With HSE06, we obtain for Pt_Si-Li_i in Si (lowest-energy structure taken separately for each charge) (remark: the spin is unsure) a P_min (q = -1, EF at VBM), lowest principal value of the elastic dipole tensor Pij (P > 0 for expansion) of -0.1 eV, a P2 (principal elastic dipole components ordered P1 ≤ P2 ≤ P3, positive = expansive), q = -1, EF = E_VBM of 0.5 eV and a P1 in the -1 charge state for EF = Ev (elastic dipole principal values ordered P1 ≥ P2 ≥ P3, positive for dilatation of the crystal) of 8.1 eV.
With DD-PBE0 on HSE06 geometries, we obtain for Pd on Zr's site in monoclinic ZrO2 (P21/c) (charge -3, spin 1/2, about C1 symmetry, nucleus: Pd with 4 O at 2.09 to 2.26 Å, part of the defect and with the most spin) (remark: transition-metal guests' couplings missed their lab check; the orbital term is left out, and may be large) a Fermi contact hyperfine coupling of ¹⁰⁵Pd of 134 MHz and an anisotropic hyperfine parameter b for ¹⁰⁵Pd (A∥ = a + 2b) of 43.2 MHz.
Calculations on interstitial H near the interface of orthorhombic Hf0.5Zr0.5O2(100) on amorphous Al2O3 (5.4 Å into the amorphous Al2O3 from interface 2, bonded to 1 O at charge +1, bonded to 2 Al at charge -1, Fermi level at the VBM of orthorhombic Hf0.5Zr0.5O2, against H2 molecules) with r2SCAN (remark: one site in one model; not checked against measurements) yield a ΔHf (q = +1) of -2.13 eV and a ΔHf (q = 0) of 2.51 eV.
With r2SCAN, we obtain for an O vacancy near the SiO2/Si(001) interface (model 3) (0.1 Å into the amorphous SiO2 from interface 1, total charge 0, reaction: Si-Si + H2O → Si-OH + H-Si) (remark: one path at one site in one model; only H's modes are counted; not checked against measurements) a zero-point vibrational energy (ZPVE) correction to the forward barrier height, with H of -0.145 eV, a ΔE_ZPE‡ (forward, D) of -0.103 eV, a zero-point energy correction to the reverse barrier for hydrogen of -0.053 eV, a change in reverse barrier height due to zero-point energy, D case of -0.038 eV, a zero-point energy of the products minus that of the reactants, with hydrogen of -0.092 eV and a ZPE correction to the reaction energy (D) of -0.065 eV.
With TASK, we obtain for a near-interface oxygen vacancy in the Al2O3/As-terminated In0.5Ga0.5As(001) stack (5.2 Å from the upper As-terminated (001) face of In0.5Ga0.5As, interface 1, into amorphous Al2O3, 3 Al bonded) (remark: one site in one model; one charge is only metastable; not converged with the cell's size; a lower structure may be missing; the same calculation in HSE06 missed its lab check) a thermodynamic charge transition level ε(+2/+1) referenced to the In0.5Ga0.5As valence band maximum of 0.93 eV.
With r2SCAN, we obtain for the F-S pair (F off-centre on a vacant Ru site and S on Ru's site) in Ru (P63/mmc) (96-site supercell, pair separation 2.59 Å, lattice-site separation 2.71 Å, no common host neighbors, F coordinated by 3 Ru) a shortest S-Ru interatomic distance of 2.26 Å and a displacement of S from the ideal lattice site of 0.52 Å.
With r2SCAN, we obtain for Al_Sc-N_O in bixbyite O3Sc2 (charge +4, C1 symmetry, local vibrational mode: the 6th highest of 6 found about its light atoms) (remark: may lie within the host's longitudinal optical band) a fraction of the mode's kinetic energy on an O atom 1.33 Å from the defect's N (larger fraction of 2 such atoms) of 0.17, a KE(O)/KE(mode) for O at 1.33 Å from defect N (lower ratio of 2 such atoms) of 0.16, a mode kinetic energy fraction on the defect N of 0.10, a fraction of the mode's kinetic energy on a nearby O atom of 0.10 and a mode kinetic energy fraction on the defect Al of 0.09.
Calculations on the etch step (*NH)SiF(CH3)2 + HCl(g) → *NH2 + SiClF(CH3)2(g) (HCl breaking the last Si-N back bond) on hydroxylated α-cristobalite SiO2(101) (4.9 OH/nm², single silanols) (1.63 nm² surface cell) with transition-state theory on r2SCAN+rVV10 (remark: this method missed its lab check on barriers; a higher saddle may lie on the way; the saddle covers only a later part of the step) yield a log base 10 of the number of barrier crossings per second per open site from the gas at 25 °C and 1 Torr of -2.4, a log base 10 of the number of barrier crossings per second per open site from the gas at 250 °C and 1 Torr of -0.6, a log base 10 of the number of barrier crossings per second per open site from the gas at 600 °C and 1 Torr of 0.5, a log10 of the rate constant in s⁻¹ for reaction from the adsorbed state at 25 °C of -1.2, a log10 of the rate constant in s⁻¹ for reaction from the adsorbed state at 250 °C of 4.4 and a log10 of the rate constant in s⁻¹ for reaction from the adsorbed state at 600 °C of 7.5.
With r2SCAN+rVV10, we obtain for the etch step (*Ge)(*GeF)(*Si)SiF + H(g) → (*Ge)(*GeF)SiHF + *Si• (H• breaking the Si-Si back bond) on (2×1) Si0.5Ge0.5(100) with one fluorine atom chemisorbed on each atom of the surface dimers (at a site with one Si that starts bonded to F at 1.59, Si at 2.35, Ge at 2.39 and Ge at 2.47 Å, whose 2.35 Å bond breaks, 1.22 nm² cell) (remark: one random arrangement of the alloy) an outward dipole moment of the cell with the products adsorbed, relative to the unreacted surface of 0.11 e Å.
With PBEsol on HSE06 geometries, we obtain for the Cu_Hf defect in hafnon (HfO4Si) (charge 0, spin 3/2, about Cs symmetry, nucleus: O with 1 Si at 1.63 Å, 1 Cu at 1.98 Å and 1 Hf at 2.27 Å, 1.98 Å from the atom with the most spin) (remark: a lower, rearranged state exists; the ground state is unsure) a ¹⁷O hyperfine coupling (Axx + Ayy + Azz)/3 of -21.4 MHz, an anisotropic ¹⁷O hyperfine coupling constant b (A∥ = a + 2b) of -7.04 MHz, an e²qQ/h for ¹⁷O of 4.80 MHz and a Voronoi atomic spin population ρ of 0.139 electrons.
With r2SCAN, we obtain for an added carbon atom in amorphous W4N (in one cell, at the highest saddle of the easiest endless path, with nearby atoms W 2.01, W 2.07, W 2.24, W 2.24, W 2.54 Å away, without zero-point energy) (remark: not checked against measurements; a cell of the glass isn't fully settled; the settled glass's own saddles weren't calculated, which makes the barrier unsure; for H in metallic glasses such barriers are mostly above the measured ones; a learned potential made the glass) an activation energy of permeation per atom, from diamond of 1.08 eV and an activation energy of the diffusion coefficient of 1.82 eV.
With LDA + Kubo-Greenwood on PBEsol geometries, we obtain for randomly placed Nb atoms on Rh sites in Rh (Fm-3m) (N_defects/N_sites = 5.8/100, static ions, directional average) a residual resistivity ρ0 of 14.6 uOhm cm and a ρ_res/c (c = defect concentration) of 2.5 μΩ cm per % of sites.
Calculations on an added F atom (bonded to 1 Ti at 2.12 Å and 2 Zr at 2.14 to 2.25 Å; 2.1 Å into the orthorhombic Hf0.5Zr0.5O2 from the electrode's outer plane that the polarization points away from) at interstitial F (2.1 Å into the orthorhombic Hf0.5Zr0.5O2 from the electrode's outer plane that the polarization points away from) in a stack of o-Hf0.5Zr0.5O2 layer with TiN(111) contacts on both sides and a surplus of 5.6 O atoms per nm² with LAK ΔSCF on r2SCAN geometries (remark: atoms' shifts narrowly missed their lab check; one small model of the interface; the oxide has a head-to-head domain wall; the oxide's binding energies are probably too high) yield a Fermi-level-referenced F 1s binding energy (calibrated with one measured line) of 686.07 eV.
Calculations on gaseous Ge(NMe2)4 (name: tetrakis(dimethylamino)germane) with G0W0@ωB97X-D3(BJ)//ωB97X-D3(BJ) yield an ionization energy of occupied level 13, counted from the highest, degenerate levels grouped of 15.9 eV, an ionization energy of occupied level 14, counted from the highest, degenerate levels grouped of 17.5 eV and an ionization energy of occupied level 15, counted from the highest, degenerate levels grouped of 19.9 eV.
With TASK on r2SCAN geometries, we obtain for Ge (Fd-3m) with V on 1.56% of the Ge sites (6.8×10²⁰ cm⁻³) (periodic array of neutral dopants, at the undoped r2SCAN lattice, no spin-orbit coupling, conduction band edge taken at L) (remark: not checked against measurements) a ratio of free-hole concentration to dopant concentration of 1.
Calculations on Fe_Zr point defect in suspended monolayer 1T-ZrS2 with HSE06 (remark: one charge is never the lowest in HSE06 (negative U); such values missed their lab check) yield an E(+/0) - E_VBM of 0.67 eV, an E_CBM - E(+/0) of 1.38 eV, an ε(+1/0) − E_vac of -6.44 eV, an E(0/-) - E_VBM of 0.54 eV, an E_CBM - E(0/-) of 1.51 eV and an ε(0/-1) − E_vac of -6.57 eV.
Calculations on the reaction H2O2* → 2 OH* on Ir(111) precovered with 2.9 CH2CHCH2 per nm² (1.03 nm² cell) with r2SCAN+rVV10//rev-vdW-DF2 (remark: the same calculation in rev-vdW-DF2 missed its lab check on clean surfaces' barriers) yield an ETS − EIS, with the adsorbed reactant as initial state of 0.06 eV and a transition-state energy relative to the separately adsorbed products of 3.03 eV.
With PBEsol on HSE06 geometries, we obtain for the Rh_Ti defect in tetragonal O3SrTi (I4/mcm) (charge 0, spin 1/2, about C1 symmetry, nucleus: O with 2 Ti at 1.88 to 2.03 Å and 2 Sr at 2.65 to 2.69 Å, 4.25 Å from the atom with the most spin) (remark: some of the distortion may be the host's own) a ¹⁷O hyperfine coupling (Axx + Ayy + Azz)/3 of -1.09 MHz, an anisotropic ¹⁷O hyperfine coupling constant b (A∥ = a + 2b) of -2.75 MHz, an e²qQ/h for ¹⁷O of -0.59 MHz and a Voronoi atomic spin population ρ of 0.017 electrons.
Calculations on PtAl2 (Fm-3m) (fluorite-type structure, under a constant hydrostatic pressure of 4 GPa, in tension along [100], other stresses relaxed, stress and strain counted from the hydrostatic state) with RPBE yield a true stress σ at a tensile strain of 1% of 0.83 GPa, a true stress σ at a tensile strain of 2.5% of 1.98 GPa, a true stress σ at a tensile strain of 5% of 3.82 GPa and a true stress σ at a tensile strain of 7.5% of 5.46 GPa.
Calculations on a C atom (bonded to 3 H and N; C-N 1.47 Å; one of 2 alike) of intact adsorbed HfCp(NMe2)3 on (0001) face of wurtzite-structure ZnO after hydroxylation, carrying 5.6 OH bridges per nm² (adsorbate coverage of 0.92 per nm²) with HSE06 ΔSCF on r2SCAN+rVV10 geometries (remark: not checked against measurements; the slab has an unscreened polarization field; partly dissociated, with a bond stretched by over 18%; a bond of the surface opens) yield a ΔBE(C 1s) vs. C bonded to 3 H and 1 N in HfCp(NMe2)3(g) of -2.57 eV.
Calculations on Sn–O bond cleavage in Sn(OH)3-OSn(OH)3 (a cluster model of SnO2) by H3PO4 in aqueous solution (no further explicit solvent waters, etchant at 1 M, metal binds the new group first) with ωB97M-V/SMD//B3LYP-D4 (remark: this method missed its lab check; includes the metal's uptake of water; the metal may hold too few waters; forms with a further bridge, which can be much lower, were left out) yield a Gibbs free energy of the reactant complex relative to the separated reactants at 25 °C of -9.9 kJ/mol, a G(TS1) − G(separated reactants) for Sn–O bond formation with H transfer at 25 °C of -7.2 kJ/mol, a ΔG for forming the first intermediate, with the bond unbroken and a new non-water ligand on the metal, from the separate reactants at 25 °C of -52.8 kJ/mol, a free energy of the second transition state (Sn–O bond formation and hydrogen transfer) with respect to the isolated reactants at 25 °C of -8.4 kJ/mol, a G(INT2) − G(separated reactants) at 25 °C (bond intact, new non-aqua ligand on the metal) of -46.5 kJ/mol and a G_rel of the 3rd TS (Sn-O bond-breaking step, T = 25 °C, zero at isolated reactants) of -31.8 kJ/mol.
With RPBE on r2SCAN+rVV10 geometries, we obtain for a shorted capacitor of polar (Pca21) HfO2 (111) between Ru(0001) electrodes (6 cation planes thick, hcp Ru strained to fit the film, abrupt single-domain model, polarization counted from cubic fluorite, polarized from bottom to top, with one O vacancy just under cation plane 6 from the bottom (by its place in the cubic fluorite), on a site that is fourfold in the bulk, one per 45 Å², neutral cell) (remark: not checked against measurements; the vacancy moved to another sort of site, and these values are for that one) an uncorrected vacancy formation energy referenced to O2 at 0 K of 3.53 eV.
With r2SCAN, we obtain for a Zn atom (bonded to 5 O; 3.52 Å from the defect) at interstitial H (charge +1; as a hydroxyl; nearest metals In at 2.4 Å, Zn at 2.4 Å, Zn at 2.5 Å, Zn at 2.6 Å and Zn at 2.7 Å) in amorphous multicomponent oxide with In, Ga and Zn cations in a mole ratio of 2:1:3 (remark: such values missed their lab check; a learned potential made the glass) a ⁶⁷Zn quadrupole coupling constant (C_Q) of 15.3 MHz and an asymmetry ηQ of the quadrupole coupling tensor of 0.68.
With r2SCAN on HSE06 geometries, we obtain for Ga on Hf's site next to Sc on Hf's site in HfZrO4 (Pc) (polar orthorhombic phase, Hf and Zr in alternate (001) planes, charge -1, spin 1/2, about C1 symmetry, nucleus: Zr with 7 O at 2.02 to 2.34 Å, 2.34 Å from the atom with the most spin) (remark: this charge is never the stable one) a quadrupole interaction constant eQV_zz/h for zirconium-91 of -43.0 MHz and a Voronoi atomic spin population ρ of -0.008 electrons.
Calculations on a Ga atom (bonded to 4 O; to 5 O without the defect; 2.39 Å from the defect) at an O vacancy holding one H (charge +1; as H on metal; the missing O was bonded to 3 Ga and 1 Zn; nearest metals Ga at 1.8 Å, Ga at 2.0 Å, Ga at 2.4 Å, Zn at 2.6 Å and Ga at 3.6 Å) in amorphous In-Ga-Zn oxide (In:Ga:Zn = 1:4:1) with LAK on r2SCAN geometries (remark: such values missed their lab check; a learned potential made the glass) yield a ⁷¹Ga QCC (C_Q) of 12.4 MHz.
Calculations on Si on Hf's site next to Ti on Hf's site in monoclinic HfO2 (P21/c) (in its lowest form at each charge) with HSE06 (remark: its two charges lie on unlike sites or axes; not checked against measurements) yield an E(0/-) - E_VBM of 3.67 eV, a ∂(ε(0/-1) − E_VBM)/∂P of 26 meV/GPa and a pressure dependence of the (0/-1) level depth below EC, d(EC − ET)/dP of -25 meV/GPa.
With LAK on r2SCAN geometries, we obtain for an O atom (bonded to 2 Ga and 1 Zn; 3.38 Å from the defect) at interstitial H (charge -1; as H on metal; nearest metals Ga at 1.7 Å, In at 2.1 Å, Zn at 3.5 Å, Ga at 3.6 Å and Ga at 3.8 Å) in amorphous multicomponent oxide with In, Ga and Zn cations in a mole ratio of 1:2:1 (remark: such values missed their lab check; a learned potential made the glass; usually not the lowest form at this charge; includes a lasting rearrangement of the glass) a C_Q (e²qQ/h) of ¹⁷O of 5.70 MHz.
With r2SCAN on HSE06 geometries, we obtain for Al_Si-Al_Si in 4H-CSi (4H polytype, charge -1, spin 1/2, on the hexagonal site of Si and the hexagonal site of Si, about Cs symmetry, nucleus: Al with 4 C at 1.96 to 2.01 Å, part of the defect, 2.0 Å from the atom with the most spin, mean of 2 alike) an e²qQ/h of ²⁷Al of 7.05 MHz and a Voronoi atomic spin population ρ of 0.026 electrons.
Calculations on gaseous GaH2(OH) (name: dihydrido(hydroxo)gallium) with binary-encounter-Bethe (BEB) theory on G0W0 levels//ωB97X-D3(BJ) (remark: this method missed its lab check) yield a σ_max (total electron-impact ionization) of 5.91 Å².
With transition-state theory on r2SCAN+rVV10 with PBEsol's prefactor, we obtain for a single Sb adatom on the Ti(0001) surface (remark: this method missed its lab check on barriers; only a scale, as the barrier is under 3 kT) a per-path rate constant for hopping in the lowest-barrier direction at 250 °C of 2.2e+11 s⁻¹ and a per-path rate constant for hopping in the lowest-barrier direction at 400 °C of 3.5e+11 s⁻¹.
Calculations on B1 SrO with 8 substitutional Ba on the Sr sublattice per 16-formula-unit supercell (space group P1, single quasi-random configuration, relaxed stress-free cell, referred to pseudocubic axes a ≤ b ≤ c) with LDA (remark: the same calculation in r2SCAN+rVV10 missed its lab check; the cell is polar, so this may be a frozen ferroelectric's response) yield a soft-mode frequency (E ∥ a) of 63 cm⁻¹, a b-axis soft-mode frequency of 56 cm⁻¹, a soft TO mode frequency for E ∥ c of 56 cm⁻¹, a fractional soft-mode contribution to ε_ion along a of 0.26, a soft-mode dielectric strength normalised to the sum over all polar phonons (E ∥ b) of 0.15 and a proportion of the ionic dielectric response along c arising from the soft phonon of 0.63.
Calculations on the Mn_Ti defect in tetragonal O3PbTi (P4mm) (best-case growth conditions for incorporation, μ_Mn = -2.02 eV and μ_Ti = -5.74 eV with the elemental standard states as zero) with r2SCAN with HSE06 band edges (remark: not checked against measurements) yield a formation energy in the 0 charge state with the Fermi level at the valence band maximum of 0.80 eV, a formation energy in the -1 charge state with the Fermi level at the valence band maximum of 2.22 eV, a formation energy in the -2 charge state with the Fermi level at the valence band maximum of 4.01 eV and an energy of defect formation with the Fermi level at the gap centre of 0.70 eV.